{"compound": "PtRu2", "space_group": "C2/m", "system": "(110) surface plane, slab thickness = 10.4 Å", "method": "GGA-PBEsol", "γ_surf [J m⁻²]": 3.23}
{"compound": "L10 AuCu", "space_group": "P4/mmm", "system": "(110) surface, 12.0 Å film", "method": "LDA", "remark": "doubtful: it includes the strain energy of another functional's geometry", "γ_surf [J m⁻²]": 1.66}
{"compound": "Heusler MnNi2Sn", "system": "(110) surface plane, slab thickness = 6.3 Å", "method": "LDA", "remark": "doubtful: it includes the strain energy of another functional's geometry", "γ_surf [J m⁻²]": 1.66}
{"compound": "La2Sn", "space_group": "P63/mmc", "system": "(10-10) surface, 19.7 Å film", "method": "r²SCAN", "γ_surf [J m⁻²]": 0.77}
{"compound": "CrTe3Zn2", "space_group": "Imm2", "system": "(010) surface plane, slab thickness = 19.8 Å", "method": "revPBE", "remark": "doubtful: it includes the strain energy of another functional's geometry", "γ_surf [J m⁻²]": 0.15}
{"compound": "SeSiZr", "space_group": "P4/nmm", "system": "(100) surface plane, slab thickness = 5.4 Å", "method": "SCAN", "remark": "doubtful: it includes the strain energy of another functional's geometry", "γ_surf [J m⁻²]": 1.78}
{"compound": "Ti2AlSi3", "space_group": "Amm2", "system": "(010) surface, 7.2 Å film", "method": "PET-OMAD-S (machine-learned potential)", "γ_surf [J m⁻²]": 2.17}
{"compound": "anatase-type O2Zr", "system": "(110) surface plane, slab thickness = 4.2 Å", "method": "LDA", "γ_surf [J m⁻²]": 2.03, "observed": "O2Zr (monoclinic, P21/c): mean surface energy = 2.9 J/m² (surface enthalpy, hydrated surface, averaged over facets, calorimetry on nanoparticles)"}
{"compound": "L10 NiPt", "system": "(110) surface plane, slab thickness = 7.6 Å", "method": "GGA-PBEsol", "γ_surf [J m⁻²]": 2.42}
{"compound": "C3Si", "space_group": "R3m", "system": "(11-20) surface plane, slab thickness = 5.7 Å", "method": "Tersoff (force field)", "γ_surf [J m⁻²]": 0.09}
{"compound": "PdAuSn8", "space_group": "C222", "system": "(010) surface, 11.6 Å film", "method": "GGA-PBEsol", "γ_surf [J m⁻²]": 0.45}
{"compound": "ordered Zr0.5Ti0.5N", "space_group": "R-3m", "system": "(11-20) surface plane, slab thickness = 9.3 Å", "method": "CHGNet 0.3.0 (machine-learned potential)", "γ_surf [J m⁻²]": 1.23}
{"compound": "B3Sb2As", "space_group": "Imm2", "system": "(100) surface, 3.6 Å film", "method": "r²SCAN", "γ_surf [J m⁻²]": 0.97}
{"compound": "Heusler TiFe2Sn", "space_group": "Fm-3m", "system": "(110) surface, 6.3 Å film", "method": "GGA-PBE", "remark": "doubtful: it includes the strain energy of another functional's geometry", "γ_surf [J m⁻²]": 1.94}
{"compound": "Cl2Fe", "space_group": "P42/mnm", "system": "(100) surface plane, slab thickness = 8.9 Å", "method": "GGA-PBE", "remark": "not the ground state", "γ_surf [J m⁻²]": 0.00}
{"compound": "Ag2BiLi4Pb", "space_group": "R3m", "system": "(11-20) surface plane, slab thickness = 11.8 Å", "method": "PET-OMAD-S (machine-learned potential)", "γ_surf [J m⁻²]": 0.51}
{"compound": "AlN6Sc5", "space_group": "C2/m", "system": "(100) surface plane, slab thickness = 13.2 Å", "method": "PET-MAD-S 1.6 (machine-learned potential)", "γ_surf [J m⁻²]": 1.32}
{"compound": "HfSi4V", "space_group": "Amm2", "system": "(010) surface plane, slab thickness = 8.9 Å", "method": "PET-OMat-S (machine-learned potential)", "γ_surf [J m⁻²]": 1.68}
{"compound": "CoCu", "space_group": "P-6m2", "system": "(11-20) surface plane, slab thickness = 8.6 Å", "method": "GGA-PBEsol", "γ_surf [J m⁻²]": 2.33}
{"compound": "hcp Ag", "system": "(10-10) surface plane, slab thickness = 12.3 Å", "method": "SCC-DFTB (tight binding)", "γ_surf [J m⁻²]": 1.11, "observed": "Ag (Fm-3m): mean surface energy = 1.13 J/m²"}
{"compound": "O4TaY", "space_group": "P21", "system": "(001) surface plane, slab thickness = 10.8 Å", "method": "r²SCAN", "remark": "doubtful: it includes the strain energy of another functional's geometry", "γ_surf [J m⁻²]": 1.94}
{"compound": "trirutile MgO6Ta2", "system": "(001) surface plane, slab thickness = 18.4 Å", "method": "SCAN", "remark": "doubtful: it includes the strain energy of another functional's geometry", "γ_surf [J m⁻²]": 2.30}
{"compound": "GaP", "system": "(110) surface plane, slab thickness = 5.8 Å", "method": "PBE+D3(BJ)", "γ_surf [J m⁻²]": 1.05, "observed": "surface energy = 1.5 J/m² (single crystal, (110) face, indentation bend fracture)"}
{"compound": "orthorhombic perovskite CaO3Ti", "system": "(001) surface plane, slab thickness = 5.3 Å", "method": "rigid-ion Morse (force field)", "remark": "doubtful", "γ_surf [J m⁻²]": 1.51}
{"compound": "Si2N2O", "space_group": "Cmc21", "system": "(010) surface, 11.0 Å film", "method": "PW91", "remark": "doubtful: it includes the strain energy of another functional's geometry", "γ_surf [J m⁻²]": 2.17}
{"compound": "Ti2Zr", "space_group": "P6/mmm", "system": "(10-10) surface plane, slab thickness = 4.0 Å", "method": "GGA-PBEsol", "γ_surf [J m⁻²]": 2.21}
{"compound": "Nb2WMo2", "space_group": "R-3m", "system": "(0001) surface, 13.8 Å film", "method": "r²SCAN", "remark": "doubtful: it includes the strain energy of another functional's geometry", "γ_surf [J m⁻²]": 3.44}
{"compound": "Bi2GeS2Te2", "space_group": "R-3m", "system": "(10-11) surface plane, slab thickness = 3.5 Å", "method": "MACE-MPA-0 (machine-learned potential)", "γ_surf [J m⁻²]": 0.20}
{"compound": "marcasite-type RuSb2", "system": "(100) surface plane, slab thickness = 15.0 Å", "method": "revTPSS", "remark": "doubtful: it includes the strain energy of another functional's geometry", "γ_surf [J m⁻²]": 1.91}
{"compound": "BaO3Te", "space_group": "P21/m", "system": "(001) surface plane, slab thickness = 13.5 Å", "method": "LDA", "remark": "doubtful: it includes the strain energy of another functional's geometry", "γ_surf [J m⁻²]": 0.30}
{"compound": "B2 CoFe", "system": "(110) surface plane, slab thickness = 6.0 Å", "method": "EAM (force field)", "γ_surf [J m⁻²]": 1.76}
{"compound": "AlInNSb", "space_group": "P3m1", "system": "(11-20) surface plane, slab thickness = 7.9 Å", "method": "r²SCAN+SOC", "remark": "doubtful: it includes the strain energy of another functional's geometry", "γ_surf [J m⁻²]": 0.20}